DFT results

## WF6 + SiH2 → W(SiH2F)F5 (insertion, gas phase)
CCSD(T)//ωB97X-D3(BJ) results
remark: the same calculation in ωB97M-V missed its lab check on transition metals' reaction enthalpies
enthalpy of reaction at 298 K: -195.7 kJ/mol

## the gas-phase reaction Mo(acac)3 → Mo(acac)2(CH3) + CH3C(O)CHCO, acac: acetylacetonate
PBE0-D3(BJ) results
remark: not checked against measurements
reaction enthalpy at 298 K: 307.9 kJ/mol
molar reaction entropy at 298 K, 1 bar: 232 J/(mol K)

## the gas-phase abstraction MoF5 + H → MoF4 + HF
r2SCAN-D4//ωB97X-D3(BJ) results
remark: the same calculation in ωB97M-V missed its lab check on transition metals' reaction enthalpies
enthalpy of reaction at 298 K: -127.6 kJ/mol

## the gas-phase reaction CoCp2 + SiH(NH2)3 → CoHCp + Si(NH2)3(cyclo[CHCHCHCHCH]), second reactant: a molecular model of a hydride on nitride; surface modeled: silicon nitride
PBE0-D3(BJ)//ωB97X-D3(BJ) results
remark: not checked against measurements
enthalpy of reaction at 298 K: 130.1 kJ/mol